Calculated properties

With PBEsol, we obtain for hexagonal Nb-Sn compound Nb2Sn [P6_3/mmc] (remark: without LO-TO splitting) a highest Γ-point phonon frequency of 243 1/cm.
With TASK, we obtain for C6HBr2N3O6 [C2] (at 1.5 GPa) a computed smallest direct gap of 3.021 eV.
With PET-OMat-S (machine-learned potential), we obtain for monoclinic Hg4ZnMgS2Se4 [Cm] an incompressibility of 47 GPa.
With r2SCAN, we obtain for monoclinic Ga4NP2As [Cm] (uniaxially strained by +1.5% along [001]) a strain energy of 1.917 meV/atom and an applied uniaxial stress (σ > 0 for tension) of 2.289 GPa.
Calculations on orthorhombic Ga2SnGeP4 [Fmm2] with HSE06 (remark: doubtful: it includes the strain energy of another functional's geometry) yield a ΔE_f of -0.09 eV/atom.
With vdW-DF2, we obtain for orthorhombic Zn2Sn5Se3Te4 [Imm2] (remark: doubtful: it includes the strain energy of another functional's geometry) a ΔE_f of -0.18 eV/atom.
With GLLB-SC, we obtain for MgHgZn4Te6 [P3m1] a direction-averaged hole mass m_h (harmonic mean) of 0.265 m_e.
With BEEF-vdW, we obtain for InGaP2 [P3m1] a minimum optical phonon frequency ω_min at the Γ point (imaginary modes negative) of 66.24 1/cm.
With LDA, we obtain for trigonal Ga3Se2S [P3m1] a direction-averaged hole mass m_h (harmonic mean) of 0.232 m_e.
With r2SCAN, we obtain for tetragonal Sc-Ir-Zn compound Sc3IrZn2 [I4/mmm] (+1% equibiaxial strain in (001)) a strain perpendicular to the (001) plane of -0.952 %.
Calculations on NbRu2Li [Fm-3m] (on the lattice of NbRu2Zn) with PET-OMat-S (machine-learned potential) yield an incompressibility of 155 GPa.
Calculations on rhombohedral Sr2SbI [R-3m] with HSE06 yield an incompressibility of 23 GPa.